First-principles data

Q: What does r2SCAN+rVV10 give for Cs₂AgScCl₆ (Fm3̄m)?
A: The band center ε_3p − E_VBM of occupied Cl states is -2.14 eV.

Q: What does r²SCAN give for La₂CrRh₃As₄ (P4̄m2)?
A: The unsigned quadrupole coupling constant (QCC) of Cr is 6.32 MHz and the highest nuclear quadrupole resonance frequency of chromium is 3.16 MHz.

Q: What does r²SCAN give for InCr₄Se₈ (F4̄3m)?
A: The intraband plasma frequency is 0.88 eV, the root-mean-square Fermi velocity is 0.99 ×10⁵ m/s, the resistivity–mean free path product (ρλ) is 67.9 ×10⁻¹⁶ Ω m² and the current spin polarisation P is 100 %.

Task: estimate the r2SCAN+U result for BaUO3 (Imma).
Answer: cell volume per atom 17.4 Å^3/atom

Q: What does r2SCAN+rVV10 give for C₁₂H₈CuIN₂ (P1̄)?
A: The E_hull is 197 meV per atom, the atomisation energy per atom is 5.27 eV/atom, the ρ is 2.27 g/cc and the formation energy with SOC is -0.001 eV/atom.

Task: estimate the r²SCAN result for Ca₂Cu₅Si₃ (Ibam).
Answer: R(450 nm) 44 %, R(550 nm) 64 %, R(633 nm) 68 % and R(650 nm) 68 %

Q: What does r2SCAN+U give for AcFePtO6 (P312)?
A: The energy offset ΔE to the next same-spin valence band is 0.09 eV.

Q: What does r²SCAN give for La₄YMg₃ (P4/mmm)?
A: The net magnetization is 0.00 Bohr magnetons per atom.

Task: estimate the r2SCAN+rVV10 result for Nd7AsBr12 (R-3).
Answer: cell volume per atom 32.5 Å^3/atom

Task: estimate the r²SCAN result for NiPdTe (Pnma).
Answer: avg. Bader vol. (Ni) 11.4 Å³, avg. Bader vol. (Pd) 17.5 Å³ and avg. Bader vol. (Te) 21.0 Å³

Q: What does r2SCAN shifted to the HSE06 gap give for Na₃Sr₂TaS₆ (C2/m)?
A: The calculated onset–gap separation (E_onset − E_gap) is 0.24 eV, the direct absorption onset at α = 10 μm⁻¹ is 2.93 eV, the direct-transition absorption coefficient α(589 nm) is 0.00 per μm and the ideal solar cell efficiency for a 0.5 μm thick absorber with direct absorption only is 7.1 %.

Q: What does r2SCAN+rVV10 give for Rb4La3USe8 (R-3m)?
A: The cell volume per atom is 33.2 Å^3/atom.

Q: What does r²SCAN give for MgCu₄Al₈ (I4/mmm)?
A: The avg. Bader vol. (Mg) is 6.6 Å³, the avg. Bader vol. (Cu) is 19.3 Å³ and the avg. Bader vol. (Al) is 13.5 Å³.

Task: estimate the r²SCAN result for TiTaRh₂ (P4/mmm).
Answer: optical absorption per unit volume of a small spherical particle in water between 400 and 700 nm 11 μm²/μm³ and optical absorption per unit volume of a small spherical particle in water between 700 and 1350 nm 5.7 μm²/μm³

Task: estimate the r2SCAN+rVV10 result for C₁₄H₁₃N₃ (P1̄).
Answer: E_hull 175 meV per atom, atomisation energy per atom 5.10 eV/atom and ρ 1.33 g/cc

Q: What does r²SCAN give for BaMg₂OsH₈ (P4₂/mmc)?
A: The in-plane (ab) electron effective mass is 0.52 m0 and the electron mass parallel to the c-axis is 1.7 m0.